compound & symmetry & method & remark & magnetic moment [μB per atom] \\
\hline
Tl$_2$Na$_2$SiSe$_4$ & P2$_1$ & r²SCAN+rVV10 & - & 0.0 \\
ordered Ge$_{0.5}$Si$_{0.5}$O$_2$ & I$\bar{4}$ & DFT (PBEsol) & - & 0.0 \\
CuGa2O4 & Cmmm & r2SCAN meta-GGA & the magnetic order is undecided & 0.1 \\
LaCaSrH$_7$ & P3m1 & r2SCAN meta-GGA & - & 0.0 \\